First-principles data

- C<sub>14</sub>H<sub>4</sub>S<sub>12</sub> (P-1): HISS computed bandgap energy 2.40 eV
- Ca<sub>2</sub>CdSn (Fm-3m): r²SCAN V/N 27.9 A^3/atom
- CuOs<sub>4</sub>V<sub>5</sub> (P4/mmm): r2SCAN-L (remark: doubtful: it includes the strain energy of another functional's geometry) enthalpy of formation -0.18 eV atom⁻¹
- PbS<sub>2</sub>Sn (Amm2): rSCAN computed lowest direct bandgap 1.139 eV